DFT results

cubic Al [Fm-3m], (111) cleavage through a layer of substitutional Nb on Al sites, niobium sheet concentration 3.63/nm², equivalent to 1 in every 4 primitive planar cells, neutral supercell, to be split at an interlayer distance of 2.30 Å, Nb in the still intact crystal; DFT (r2SCAN) (remark: estimated from the stress that remains); sheet-normal dilatation 0.10 Å
amorphous In₂O₃ (a-In₂O₃), O atom (bonded to 4 In; 3.83 Å from the defect) at interstitial H (charge +1; as a hydroxyl; nearest metals In at 2.4 Å, In at 2.7 Å, In at 2.8 Å, In at 2.9 Å and In at 3.7 Å); HSE06 on r2SCAN geometries (remark: such values missed their lab check; a learned potential made the glass); ¹⁷O NMR quadrupolar coupling parameter C_Q 2.14 MHz
hydroxylated α-Al₂O₃(0001) slab carrying 15.3 bridging OH groups per square nanometer of surface, C atom (in C10H14IrO4; bonded to H and 2 C; C-C 1.40 Å) of the adsorbed product of the step O-H* + Ir(acac)3 → O-Ir(acac)2* + Hacac, adsorbed at a surface density of 0.73 × 10¹⁴ per cm²; HSE06 ΔSCF on r2SCAN+rVV10 geometries (remark: not checked against measurements; the product may have lower forms); core-level C 1s binding-energy shift (relative to C bonded to H and 2 C in gaseous Ir(acac)3) -0.70 eV
aqueous cleavage of the Si-Cl bond of Si(SiH3)3-Cl (a cluster model of silicon after a halogen's etch) by water (helped by F⁻), extra explicit H2O: 3, etchant: 1 mol/L, pathway: direct, no adduct; ωB97M-V/C-PCM//B3LYP-D4 (remark: this method missed its lab check; the change with temperature is unreliable; another of the molecules may react from a side branch more easily; rough, as its top isn't a saddle); log₁₀(k_TST/s⁻¹) per bond (80 °C, [etchant] = 1 M) 6.0
HCOOH* → HCOO* + H* on Ru(0001) with 3.1 Me-amd per nm², 1.59 nm² cell, Me-amd: N,N'-dimethylacetamidinate; RPBE//rev-vdW-DF2 (remark: not checked against measurements); ΔE_rxn (species adsorbed separately) -0.21 eV
third transition structure along the Si–N scission pathway for the aqueous reaction of H₂PO₄⁻ with silicon nitride modeled as a Si(OH)F₂-NHSiH₃ cluster, 3 further explicit waters, etchant at 1 mol/L, associative path; at this point: Si-N breaks; ωB97M-V/SMD//B3LYP-D4; Wiberg index of the scissile Si–N bond to the leaving group 0.18; intrinsic atomic orbital (IAO) charge on the Si center 2.00 e; IAO charge on the leaving N -0.98 e
In-Ga-O in the amorphous phase (In:Ga at. ratio 2:1), O atom (bonded to 3 In and 1 Ga; 3.18 Å from the defect) at two interstitial H from a split H2 (charge 0; as one H on metal and a hydroxyl; the metals nearest to either H are In at 1.8 Å, Ga at 2.6 Å, In at 2.7 Å, In at 2.7 Å and In at 2.8 Å); DFT (r2SCAN) (remark: not checked against measurements; a learned potential made the glass; with the core hole its sign may differ); initial-state contribution to the O 1s binding energy shift from the average over O atoms in the defect-free film 0.58 eV; initial-state oxygen 1s core-electron binding energy minus that of the same atom without the defect -0.01 eV
GaSb-I, chromium replacing gallium, total spin moment of 3 μB in the 0 charge state and 4 μB in the -1 charge state; DD-r2SCAN (remark: may be a broken-symmetry spin state); (0/−) acceptor level above the valence band 0.34 eV; (0/−) acceptor level below the conduction band 0.37 eV